Computed values

IrMgSrO6(11-20) in P312, slab thickness = 10.4 Å by rMS-RPBEl (remark: doubtful: it includes the strain energy of another functional's geometry) → surface energy 0.31 J/m^2
Ag8Cu in R-3, (0001) surface, 13.8 Å film by MEAM (force field) → surface energy 0.84 J/m^2
matlockite-type BaFI(100), slab thickness = 11.5 Å by BLYP (remark: doubtful: it includes the strain energy of another functional's geometry) → surface energy 0.18 J/m^2
In6P5As in C2, (100) surface, 12.5 Å film by r2SCAN+D3(BJ)-ATM → surface energy 0.82 J/m^2
Lu2Ge2O7 in C2/m, (110) surface, 10.7 Å film by vdW-DF2 (remark: doubtful: it includes the strain energy of another functional's geometry) → surface energy 0.92 J/m^2
CoSmSb2(100) in P4/nmm, slab thickness = 8.6 Å by PET-OMat-S (machine-learned potential) → surface energy 0.79 J/m^2
NiTa(001) in P4/nmm, slab thickness = 17.3 Å by HISS+SOC (remark: doubtful: it includes the strain energy of another functional's geometry) → surface energy 3.91 J/m^2
CuAg4(110) in C2/c, slab thickness = 8.7 Å by DFT (PBEsol) → surface energy 1.23 J/m^2